## monoclinic BaPdP in P21/c, #14
r2SCAN+rVV10 results
formation energy: -1.1 eV per atom

## AgCdGa6Te10 in C2
r2SCAN+rVV10 results
formation energy: -0.4 eV per atom

## delta-GaSe
HSE06+D3 results
formation energy: -0.7 eV per atom
experiment: GaSe (phase not stated): formation enthalpy = -38.5 kcal/mol, or -0.835 eV/atom (298 K)

## monoclinic LaY2C4 in C2/m, #12
vdW-DF3-opt2 results
formation energy: -0.2 eV per atom

## La3SbO3 in C2/c
r²SCAN results
formation energy: -3.1 eV per atom

## InN in F-43m
r²SCAN results
formation energy: -0.1 eV per atom
experiment: InN (P63mc): formation enthalpy = -0.0911 eV/atom (298 K)

## cubic Ir3In3Ge4 in Im-3m, #229
r²SCAN results
formation energy: -0.3 eV per atom

## orthorhombic Rb2Te2 in Pbam, #55
r2SCAN+rVV10 results
formation energy: -1.0 eV per atom